Computed values

With HSE06 + spin-orbit coupling, we obtain for p-type transport in ordered BaSe0.5S0.5 [R-3m] a Seebeck coefficient at 300 K (doping 1e+18 per cm³) of 529 μV/K, a Seebeck coefficient at 300 K (doping 1e+19 per cm³) of 336 μV/K, a Seebeck coefficient at 300 K (doping 1e+20 per cm³) of 170 μV/K and a Seebeck coefficient at 300 K (doping 1e+21 per cm³) of 90 μV/K.
With DFT (r2SCAN), we obtain for YMn2Si2 [I4/mmm] a highest phonon frequency of 404 cm-1, a mean phonon frequency of 249 cm-1, a Debye temperature of the mean phonon frequency of 477 K, a widest phonon gap of 43 cm-1, a zero point energy of 46.2 meV/atom and an isochoric specific heat at 298 K of 0.429 J/(g K).
With r²SCAN and r²SCAN+rVV10, we obtain for BiSbS3 [C2/m] a highest polar longitudinal frequency of 324 cm-1.
With r²SCAN and HSE06, we obtain for SrGeIrO6 [P-31c] an electronic permittivity of 4.93, an ionic permittivity of 8.89, a refractive index of 2.22, a birefringence of 0.520, a reflectance below the gap of 0.144 and an electronic polarisability of 16.4 Å³ per formula unit.